RhPdAs (rhodium palladium arsenide), (100)-oriented slab, thickness t ≈ 8 Å (ordered-cell indices), Cu substitution at the outermost Rh sites by PBEsol+DMFT => long-time d-shell moment in the paramagnet (maximum over sites) 0.058 μ_B, maximum instantaneous local moment of a d shell 1.197 μ_B, m*/m$_{band}$ 1.050
Tl$_2$CuNiF$_6$ (thallium copper nickel fluoride) (space group P4/mmm, no. 123) by DFT-HSE06 (remark: not the ground state; doubtful: it relaxed to a cell whose proportions differ from the given one's by over 8%) => average DOS within approximately ±0.4 eV of the Fermi level 0.001 states/eV per atom, maximum site-projected spin moment 1.813 μ_B
Cd$_2$HgZnTe$_4$ (cadmium mercury zinc telluride) (space group P$\bar{4}$2m, no. 111), Sb on the Hg site, sublattice concentration 1/4 by PBEsol+D3 => calculated widest band gap in the vicinity of the Fermi level 0.693 eV, calculated E$_{gap}$ (HOMO-LUMO) 0.000 eV
Hf$_3$SnO$_8$ (hafnium tin oxide) (space group P$\bar{4}$3m, no. 215) by MACE-MPA-0 (machine-learned potential) => incompressibility 224 GPa
intermetallic Sc$_3$RhCu$_2$, (10$\bar{1}$0)-oriented slab, film thickness ~8 Å, {211}-oriented with respect to the parent cubic axes, Au in place of the outermost Cu by DFT-r2SCAN => average DOS within approximately ±0.2 eV of the Fermi level 0.724 states/eV per atom
Ti$_3$VAl$_2$N$_2$ (titanium vanadium aluminum nitride) (space group P3m1, no. 156) by PET-MAD-S 1.6 (machine-learned potential) => lowest zone-center optical phonon frequency (negative if imaginary) 106.8 1/cm
Mn$_3$FeP$_2$ (manganese iron phosphide) (space group Pm, no. 6) by DFT-r2SCAN (remark: doubtful: the run may have ended in a false, metastable or unconverged electronic or spin state) => spin polarization near the Fermi level -0.79 %
CuHg$_2$GaS$_4$ (copper mercury gallium sulfide) (space group I$\bar{4}$, no. 82), Ag on the Hg site (site 2 of 2), x_Ag = 10% by r2SCAN+D3(BJ) => calculated widest band gap in the vicinity of the Fermi level 0.399 eV, calculated E$_{gap}$ (HOMO-LUMO) 0.000 eV
BaPdCuSi (barium palladium copper silicide) (space group R3m, no. 160), (11$\bar{2}$0) facet, film thickness 8.4 Å by DFT-r2SCAN => WF 3.0 eV
Sr$_2$CuO$_2$ClI (100) (space group I4mm, no. 107), film thickness 9.9 Å by DFT-HSE06 => average DOS within approximately ±0.2 eV of the Fermi level 0.189 states/eV per atom
2H-BaNiO3 (space group P63/mmc), Mo substituting for Ni, 25% Mo by PBEsol+DMFT => long-time d-shell moment in the paramagnet (maximum over sites) 1.790 μ_B, maximum instantaneous local moment of a d shell 1.866 μ_B
intermetallic AgAl$_7$ (space group Fm$\bar{3}$m, no. 225), Cd on the Ag site, sublattice concentration 1/4 by DFT-r2SCAN => cell length a 8.048 Å, average distance from the impurity site to the 12 nearest atoms 2.880 Å, relative change in volume per atom 1.061 %
Ta3Au2 (space group I4/mmm), neutral Au vacancy, 25-atom cell by DFT-r2SCAN => average outward displacement of the defect's nearest neighbors -0.052 Å, largest atomic shift in the host crystal 0.102 Å
intermetallic Mg$_2$YAu (space group Cmcm, no. 63) by PET-OMAD-S (machine-learned potential) => lowest zone-center optical phonon frequency (negative if imaginary) 59.18 1/cm
intermetallic Pt$_3$Ni$_4$ (space group R$\bar{3}$m, no. 166), Ir on the Pt site (next to 3 Ni and 9 Pt), x_Ir = 8.33% by DFT-r2SCAN => average DOS within approximately ±0.4 eV of the Fermi level 0.981 states/eV per atom, spin polarization near the Fermi level -44.43 %, total magnetic moment per cell 15.42 μ_B, maximum site-projected spin moment 1.006 μ_B
LaYSeS (space group R3m, no. 160), neutral Se vacancy, calculated in a cell of 28 atoms by DFT-r2SCAN => average DOS within approximately ±0.4 eV of the Fermi level 0.479 states/eV per atom